Computed values

With rev-vdW-DF2, we obtain for the (10-10) surface of Fr2ThI6 (P-3m1) (21.8 Å film) a calculated band gap of 3.16 eV. Calculations on Cd3Zn2SeTe4 (Cm) with GGA-PBEsol yield a calculated band gap of 0.45 eV. With HSE, we obtain for Ca4Zn2Cd2AsP3 (Pm) a calculated band gap of 1.32 eV. With GGA-PBEsol, we obtain for Mn4Co3Ni (Fmm2) a calculated band gap of 0.00 eV. With r2SCAN+SOC, we obtain for the (101) facet of V5Se4 (I4/m) (9.2 Å thick film) a calculated band gap of 0.00 eV. Calculations on Pd3CuGa2 (Ibam) with HSE12s yield a calculated band gap of 0.00 eV. Calculations on Sc6Pd2Ga3Sn (I4mm) with r²SCAN yield a calculated band gap of 0.00 eV. With HSE, we obtain for a thin (10-11)-oriented layer of Zr3O2 (roughly 12 Å in thickness, outermost Zr sites occupied by Hf) a calculated band gap of 0.00 eV. Calculations on the (100) facet of BaAlSiF (P4/nmm) (12.6 Å thick film) with r2SCAN+SOC (remark: doubtful: the gap is so narrow that the bands may be crossed or inverted) yield a calculated band gap of 0.07 eV. With HSE, we obtain for the (11-20) facet of HgZn2S3 (P3m1) (3.9 Å thick film) a calculated band gap of 3.12 eV. Calculations on the (110) facet of Nb2Co3Cu (Ama2) (8.5 Å thick film) with HSE12s yield a calculated band gap of 0.00 eV. With GGA-PBEsol, we obtain for Ti2Se3 (P2_1/m) a calculated band gap of 0.00 eV.